Compound & Symmetry & Method & Result \\
\hline
Be2Ge5N8 & Pmn2_1, #31 & HSE06 hybrid DFT & theoretical VBM–CBM gap 3.92 eV \\
Hf2GeSiTe2 & P-4m2 & r2SCAN meta-GGA & net magnetic moment μ 0.00 Bohr magnetons per atom \\